compound & system & theory & remark & result \\
\hline
chlorinated monoclinic HfO2(-111), with 2.3 terminal Cl and 6.9 bridging Cl per nm² & reaction Cl* + HfCp(NMe2)3 → NMe2* + Hf(C5H5)Cl(NMe2)2 (HfCp(NMe2)3 = (cyclopentadienyl)tris(dimethylamido)hafnium), 1.31 nm² cell & HSE06-D3(BJ)//r²SCAN+rVV10 & r2SCAN+rVV10 missed its lab check on barriers; includes the strain of a crowded layer & activation barrier (from the adsorbed state) 2.05 eV; transition-state energy (relative to the separated reactants) 1.12 eV \\
bare TiN(100) & reaction Mo(CO)6 → Mo(CO)5* + CO* at a full inhibitor layer of butylamine (bound by BuNH2 → C4H10N* + ½ H2; 5.6 per nm²), 1.78 nm² cell & rev-vdW-DF2//r²SCAN+rVV10 & not checked against measurements; from a constrained structure, not a true saddle; its electronic state is in doubt & activation barrier (from the adsorbed state) 4.34 eV \\